DFT results

Ar_i in rhombohedral Bi2Se3 (space group #166) was studied in HSE06 (remark: the guest may have taken a host atom's site), where its shortest Ar–Bi separation, defect charge +2 equals 3.35 Å.